First-principles data

clean molybdenum (110) surface, MoO2Cl2 adsorbed on a full inhibitor layer of CF3COOH (bound by CF3COOH → C2OF3* + O* + ½ H2; 3.9 per nm²), less one molecule per cell,, 1.54 nm² supercell
functional: r²SCAN+rVV10
minimum adsorbate–surface Mo–Mo distance: 2.66 angstrom